- LiCu₃H₄ (Pnma): HSE06 formation energy from the elements -0.08 eV/atom
- Ge₇S₈ (Imm2): r2SCAN+D4 formation energy from the elements -0.29 eV/atom
- ErWB4 (Pbam): r²SCAN formation energy from the elements -0.66 eV/atom
- Tl₂HgSe₂ (Cmc2₁): r2SCAN+rVV10 formation energy from the elements -0.33 eV/atom
- tantalum carbide (P6₃/mmc): r²SCAN formation energy from the elements -0.64 eV/atom; vs expt.: TaC (cubic face-centered, Fm-3m): formation enthalpy = -34 kcal/mol
- InPb₂Bi (P4/mmm): r2SCAN+rVV10 formation energy from the elements 0.03 eV/atom
- strontium aluminate (P2₁): r²SCAN formation energy from the elements -3.32 eV/atom; vs expt.: formation enthalpy = -2338.9 kJ/mol, or -3.463 eV/atom (298 K)
- LiInGaGeAs (R3m): r2SCAN+rVV10 formation energy from the elements -0.33 eV/atom
- La3SbO3 (Fmmm): r²SCAN formation energy from the elements -3.12 eV/atom
- BSCl (P63mc): HSE06+D3 formation energy from the elements -0.71 eV/atom
- HgZnBe₂Te₄ (Pmm2): r2SCAN+rVV10 formation energy from the elements -0.36 eV/atom
- DyPdCuSi₂ (I4̄m2): r²SCAN formation energy from the elements -0.82 eV/atom
- LuCu₂ScO₄ (P3̄m1): r2SCAN+U formation energy from the elements -2.65 eV/atom
- Hf₃AlB₈ (P6/mmm): r²SCAN formation energy from the elements -0.78 eV/atom
- La₂Bi₃Te (P4mm): r2SCAN+rVV10 formation energy from the elements -1.07 eV/atom
- Dy₂PbN (P6₃/mmc): r²SCAN formation energy from the elements -1.29 eV/atom
- NbMo₂Al (Cmmm): r²SCAN formation energy from the elements -0.19 eV/atom
- Cs₃SrSiSe₂S₂I (P2₁/c): r²SCAN formation energy from the elements -1.58 eV/atom
- RaThAuHgPb₂ (P3m1): r²SCAN formation energy from the elements -0.57 eV/atom
- Pb₄CuSe₄Br (P3m1): HSE06 formation energy from the elements -0.58 eV/atom
- Cu₂BeO₂ (I4/mmm): r2SCAN+U formation energy from the elements -1.47 eV/atom
- HgW2Te4 (R-3m): r2SCAN+rVV10 formation energy from the elements -0.06 eV/atom
- CsAu2In3 (R-3m): r²SCAN formation energy from the elements -0.30 eV/atom
- BNH (C2/m): r2SCAN+rVV10 formation energy from the elements -0.85 eV/atom